Calculations on Zn4Mo (Im-3m) with r²SCAN (remark: without LO-TO splitting) yield a top zone-centre optical mode of 281 cm-1.
With r2SCAN+rVV10, we obtain for TiMo2Te6 (R-3) (in the unit cell of Hf2TiTe6) (remark: without LO-TO splitting) a top zone-centre optical mode of 222 cm-1.
Calculations on CsCl-type InRh (Pm-3m) (biaxial ε∥ = -2%, (001) plane) with HSE03 (remark: without LO-TO splitting) yield a top zone-centre optical mode of 179 cm-1.
Calculations on TiHfSi (P4/nmm) with PET-OMat-S (machine-learned potential) (remark: without LO-TO splitting) yield a top zone-centre optical mode of 339 cm-1.